First-principles data

PBEsol at r2SCAN's lattice predicts that an O-site vacancy complexed with Y-site Si in bixbyite Y₂O₃ (q = -3, point group C1) has a d(Si–O) at the defect of 1.781 Å.